First-principles data

## orthorhombic palladium monosilicide(001) slab, film 18.3 angstroms in thickness
r²SCAN+rVV10+SOC results
remark: doubtful: it includes the strain energy of another functional's geometry
E_surf: 2.0 J m⁻²

## GaO4TlZn (space group R3m, rhombohedral), neutral Tl on the Ga site, 28 atoms per supercell, pure elements as reference
DFT-PBEsol results
formation energy E_f: 3.7 eV

## L21 Cu2InSc, substitutional Al impurity at the In site, sublattice concentration 1/8
DFT-r2SCAN results
remark: doubtful
substitutional energy: -0.3 eV

## Co3O6Pd2Pt, thin (100)-oriented layer, ~13 Å thick, indexed on the ordered crystal's axes
DFT (LDA) results
a: 2.779 Å
cell length b: 6.662 Å
⟨d_NN⟩: 1.844 Å
thickness between the outermost atoms: 12.18 Å

## Co6MoSi6 (space group P6/mmm, hexagonal)
PET-OMat-S (machine-learned potential) results
formation energy from the elements: -0.5 eV/atom

## GeO8Ti3 (space group C2/m, monoclinic)
MACE-MPA-0 (machine-learned potential) results
volume: 10 Å^3/atom

## Bi2Te3 (space group R-3m), sheet, 3 layers
rev-vdW-DF2 results
E_vac − E_CBM: 4.6 eV
experiment: Bi2Te3 (R-3m): electron affinity 5.2 eV

## HfS2Se2Sn (space group Cm, monoclinic), free-standing 2D crystal, 1 monolayer
PBE+D3(BJ) results
remark: doubtful
workfunction: 6.0 eV